Simulation summary

Formula & System & Functional & Remark & Result \\
\hline
[Se(OH)$_3$]⁺(aq) & trigonal-pyramidal shape, multiplicity 1 & B3LYP-D4/C-PCM with no outer waters & - & shortest bond length from Se to hydroxide 1.736 Å; longest bond length from Se to hydroxide 1.754 Å \\
amorphous Si$_3$N$_4$ film surface with NH$_2$ and NH site densities of 4.3 and 4.3 nm⁻², respectively & reaction N-H* + MoOF4 → N-MoF4(OH)*, cell footprint 1.16 nm² & r2SCAN+rVV10 & this method missed its lab check on barriers; a higher saddle may lie on the way; an electron probably moves on adsorption; its edge-sharing tetrahedra may be unusually reactive; one patch of a glass that a learned potential made; the saddle may be that of another motion; the slab has a lower form & activation barrier (from the adsorbed state) 1.32 eV \\
Ta on W's site beside O on Se's site in free-standing monolayer 2H-WSe2 & - & rev-vdW-DF2 & not checked against measurements & binding energy (positive if they attract) (between neutral defects) 0.22 eV \\
gas-phase ion-pair formation e⁻ + MoMeCl → MoMe⁺ + Cl⁻ + e⁻ & - & PBE0-D3(BJ)//ωB97X-D3(BJ) & not checked against measurements & thermochemical threshold energy at 0 K 7.83 eV \\
CH$_3$CCH* + O* -> CH$_3$CC* + OH* on Mo (321) & - & harmonic transition-state theory on RPBE//rev-vdW-DF2 & - & log10 of the forward rate constant in s⁻¹ (200 °C, per site at unit coverages) -2.4; log10 of the forward rate constant in s⁻¹ (300 °C, per site at unit coverages) 0.3; log10 of the forward rate constant in s⁻¹ (400 °C, per site at unit coverages) 2.3; log10 of the backward rate constant in s⁻¹ (300 °C, per site at unit coverages) 3.9 \\
Si(100)-(2×1), with one F on each dimer atom & O atom (bonded to Mo) of intact adsorbed MoO2Cl2, coverage 0.85 per nm² & r2SCAN ΔSCF on r2SCAN+rVV10 geometries & its lab check passed, but had no case like this; a bond of the surface opens; less sure, as electrons probably drifted into a level that the hole pulls down & core-level O 1s binding energy (from the vacuum level of the adsorbate-free surface, calibrated to one measured line) 537.12 eV \\
Ge(110) surface with each topmost Ge atom bonded to one H atom & etch step (*Ge)(*GeH)2GeH + HBr(g) → (*Ge)(*GeH)2GeBr + H2(g) (HBr replacing H), computational cell spanning 1.36 nm² in the surface plane & RPBE//r2SCAN+rVV10 & r2SCAN+rVV10 missed its lab check on barriers & activation barrier (from the adsorbed state) 1.13 eV; transition-state energy (relative to the separated reactants) 1.19 eV; reverse barrier (from the adsorbed products) 0.98 eV \\
low-density amorphous InGaZnO$_4$ (5.24 g/cm³) & O atom (bonded to 3 Ga; 3.75 Å from the defect) at interstitial H (charge -1; as a hydroxyl; nearest metals Zn at 2.4 Å, In at 2.6 Å, In at 3.0 Å, Ga at 3.2 Å and Ga at 3.2 Å) & r²SCAN & not checked against measurements; a learned potential made the glass; metals trap two of the electrons, and in HSE06 such forms are almost never as stable as charge +1; includes a lasting rearrangement of the glass; without the cell's charged background, about 0.2 eV higher per unit of positive charge; with the core hole its sign may differ & initial-state O 1s binding-energy shift (relative to its element's mean in the defect-free film) 0.69 eV; initial-state O 1s binding-energy shift (relative to the same atom without the defect) 0.04 eV \\
gaseous Cu(acac)2 & 10 Pa in 100 Pa of N2, acac: acetylacetonate & unimolecular rate theory on PBE0-D3(BJ) & the same calculation in ωB97M-V missed its lab check on main-group rates & log10 of an upper bound on the total one-step unimolecular decomposition rate in s⁻¹ (100 °C) -18.7; log10 of an upper bound on the total one-step unimolecular decomposition rate in s⁻¹ (200 °C) -11.6; log10 of an upper bound on the total one-step unimolecular decomposition rate in s⁻¹ (300 °C) -6.8; log10 of an upper bound on the total one-step unimolecular decomposition rate in s⁻¹ (400 °C) -3.0; temperature at which an upper bound on the total one-step unimolecular decomposition rate reaches 0.01 s⁻¹ 430 °C \\
N on O's site with added H near the interface of amorphous Al2O3 on bixbyite In2O3(001) & 0.1 Å into the bixbyite In2O3 from interface 1 & r²SCAN & one site in one model; this method missed its lab check & N-H bond length (charge state 0) 1.018 Å; harmonic N-H stretch wavenumber (charge state 0) 3467 cm-1; anharmonic N-H stretch wavenumber (charge state 0) 3313 cm-1; harmonic N-D stretch wavenumber (charge state 0) 2533 cm-1; anharmonic N-D stretch wavenumber (charge state 0) 2451 cm-1 \\
prereactive complex (MoOF$_4$ + Si(OH)(CH$_3$)(OSiH$_3$)$_2$ → MoO(OSi(CH$_3$)(OSiH$_3$)$_2$)F$_3$ + HF, gas phase) & singlet; second reactant: a molecular model of a silanol beside a methyl; surface modeled: a low-k organosilicate & ωB97X-D3(BJ) & - & entropy at 298 K and 1 bar relative to the separated reactants -178.3 J/(mol K); total Hirshfeld charge on the first reactant's atoms -0.10 e \\
gas-phase reaction Ir(Me-amd)(CO)2 + NH3 → Ir(NH2)(CO)2 + HMe-amd & Me-amd: N,N'-dimethylacetamidinato & transition-state theory on PBE0-D3(BJ) & not checked against measurements; the saddle lies below the separated products; the reactants first form a complex; the barrier from the reactants' complex may be much higher & log10 of the rate per molecule in s⁻¹ under 100 Pa of the co-reactant (200 °C) -4.6; log10 of the rate per molecule in s⁻¹ under 100 Pa of the co-reactant (300 °C) -2.2; log10 of the rate per molecule in s⁻¹ under 100 Pa of the co-reactant (400 °C) -0.6 \\